SevenNet-0 (machine-learned potential) gives hexagonal close-packed Rh (10$\bar{1}$1) (8.3 Å film) an E$_{surf}$ of 1.8 J/m2.